We ran PET-OMat-S (machine-learned potential) on Ti9Ta2Pd16 in Cm (dopants close together) and found that its interaction energy of the pair (negative for attraction) is -0.229 eV. We ran PBEsol on WSi7GeC7 in Cm (middle pair) (remark: doubtful: the cells may differ in a second way, such as a distortion that only some of them made, so their differences needn't come from the stated change) and found that its interaction energy of the pair (negative for attraction) is -1.351 eV. When Na3Sr3La3O2F16 in P1 (far pair) is calculated with r2SCAN (remark: doubtful: the reference from which the result counts may be unsound), the interaction energy of the pair (negative for attraction) is -0.035 eV. We ran r2SCAN on Na9Li6Mg in R3m (mid pair) (remark: doubtful: it includes the strain energy of another functional's geometry) and found that its interaction energy of the pair (negative for attraction) is -0.301 eV. We ran CHGNet 0.3.0 (machine-learned potential) on Ni7AgB4 in Amm2 (far pair) and found that its interaction energy of the pair (negative for attraction) is -0.189 eV. We ran PET-MAD-S 1.6 (machine-learned potential) on Hg7ZnAsTe7 in P1 (dopants close together) (remark: doubtful: the cell, or its vacuum, may be too small for this result) and found that its interaction energy of the pair (negative for attraction) is 0.155 eV. When Ca3Ta3WN7Cl in R3m (dopants far apart) is calculated with r2SCAN (remark: doubtful: the cells may differ in a second way, such as a distortion that only some of them made, so their differences needn't come from the stated change), the interaction energy of the pair (negative for attraction) is 0.003 eV. When Hg2Zn6SeS7 in P1 (mid pair) is calculated with Stillinger-Weber (force field), the interaction energy of the pair (negative for attraction) is 0.065 eV. When AlPt13Pd2 in P4/mmm (dopants far apart) is calculated with BEEF-vdW (remark: doubtful: it includes the strain energy of another functional's geometry), the interaction energy of the pair (negative for attraction) is 0.135 eV. We ran PBEsol on Mg2Zn4S5N in Pc (dopants far apart) and found that its interaction energy of the pair (negative for attraction) is -0.233 eV. When Ca9Mg9Pd16Au2Si18 in P1 (middle pair) is calculated with PBEsol (remark: doubtful), the interaction energy of the pair (negative for attraction) is 0.017 eV. We ran PBEsol on a 2D form of In4S5Br (mid pair) (remark: doubtful: the reference from which the result counts may be unsound) and found that its interaction energy of the pair (negative for attraction) is 0.009 eV.